Al3AsTe4Zn (space group P1) | mBJ (remark: doubtful) | mean electron mass 0.43 m_e
Br3PbRb (space group Pnma), at the lattice parameters of CsPbBr3 | SCAN | mean electron mass 0.65 m_e
β-NaFeO2-type GeN2Zn, +2.25% uniaxial deformation along [100], cell otherwise fixed | r²SCAN | mean electron mass 0.18 m_e
FLaNb2NiO7 (space group P4/mmm) | MS-PBEl | mean electron mass 4.38 m_e
PbSSe3Zn3 (space group Pmm2), +1.5% [010] uniaxial strain | HSE06 | mean electron mass 0.28 m_e
ZnAl2HfN4 (space group I-42m) | HSE06 | mean electron mass 0.46 m_e
CdMnTe2 (space group Cm), (001) plane strained biaxially by -2% | PBEsol | mean electron mass 1.22 m_e
C4Cl3CoGeO4 (space group R3) | HSE06+D3 | mean electron mass 2.75 m_e
Ga5InSe3Te3 (space group Cm) | r2SCAN+D3(BJ) | mean electron mass 0.26 m_e
PbZnTe2 (space group R3m), -1% biaxial strain in the (0001) plane | SG4 | mean electron mass 0.34 m_e
Cl2HgO2PbSr (space group Cm) | PBEsol | mean electron mass 0.67 m_e
F6Li2Pb (space group P321) | LDA | mean electron mass 0.88 m_e
α-MoNiO4 (space group C2/m), (001) plane strained biaxially by +1.6% | r²SCAN (remark: doubtful) | mean electron mass 1.87 m_e
2H β-CCuNS, -4.5% [11-20] uniaxial strain | mBEEF (remark: doubtful) | mean electron mass 0.86 m_e
C7H7BrO4 (space group P-1) | r2SCAN+D3(BJ) (remark: doubtful) | mean electron mass 8.23 m_e
At3P (space group R-3), +1.5% biaxial strain in (0001), no Poisson relaxation | rev-vdW-DF2 | mean electron mass 0.32 m_e
C8H8Br4 (space group P21/c) | rVV10 (remark: doubtful) | mean electron mass 2.24 m_e
C12H4Cl4S4 (space group P21/c), under 4 GPa | rVV10 (remark: doubtful) | mean electron mass 7.06 m_e
CS2 (space group Pbcn) | rev-vdW-DF2 (remark: doubtful) | mean electron mass 1.34 m_e
Al2GaP3 (space group P3m1) | GLLB-SC | mean electron mass 0.35 m_e
Bi2CdS4 (space group R-3m), -1.5% [1-100] uniaxial strain | rev-vdW-DF2 | mean electron mass 0.20 m_e
SrCuSeF (space group P4/nmm), -1.5% biaxial strain in the (001) plane | r²SCAN | mean electron mass 0.28 m_e
C5H12Cl2N2Pd (space group P212121) | rVV10 (remark: doubtful: the cell isn't fully relaxed) | mean electron mass 5.01 m_e
Ag2F5OP (space group Imm2) | PBEsol | mean electron mass 0.56 m_e
I2Mg, two-dimensional (2D) nanosheet | PBEsol | mean electron mass 0.38 m_e
chalcopyrite CuGaTe2, +1% [110] uniaxial strain | PBEsol | mean electron mass 0.04 m_e
As3Ga7N2P2 (space group Cm) | r²SCAN | mean electron mass 0.09 m_e
ordered Cd0.25Zn0.75S0.75Se0.25 (space group Cm) | PBEsol | mean electron mass 0.14 m_e
YInPbCl6 (space group P312) | PBEsol | mean electron mass 1.05 m_e
CSe2 (space group Cmce), under 4 GPa | LDA | mean electron mass 0.43 m_e
H6Rb3Rh (space group Fm-3m), under 6 GPa | PBEsol | mean electron mass 0.55 m_e
O3Te (space group R-3c), -1.6% [0001] uniaxial strain | r²SCAN | mean electron mass 0.54 m_e